{"formula": "tetragonal Fe5Co5Al6Si4", "sg": "I-4", "xc": "GGA-PBEsol", "ρ(300 K) [μΩ-cm]": 3}
{"formula": "hexagonal ScTi2B4C", "sg": "P6_3/mmc", "xc": "r²SCAN", "ρ(300 K) [μΩ-cm]": 11}